Task: estimate the r²SCAN result for W3VCrN5 (R3m) (remark: not the ground state).
Answer: density of states within about 0.2 eV of the Fermi level 0.506 states/eV per atom, spin polarisation near the Fermi level 41.71 % and largest spin moment on one atom 2.567 μB

Task: estimate the MS-PBEl result for Ti2CoS4 (#12).
Answer: density of states within about 0.2 eV of the Fermi level 0.589 states/eV per atom

Q: What does PBEsol give for Ba2CdAuZn4 (Pm) (on the lattice of Ca2CdAuZn4) (remark: doubtful: it relaxed to a cell whose proportions differ from the given one's by over 8%)?
A: The density of states within about 0.2 eV of the Fermi level is 0.512 states/eV per atom.

Q: What does BLYP give for PtTiSi2 (#47) (-2% uniaxial strain along [010])?
A: The density of states within about 0.2 eV of the Fermi level is 0.550 states/eV per atom and the mean Fermi velocity is 4.776 10⁵ m/s.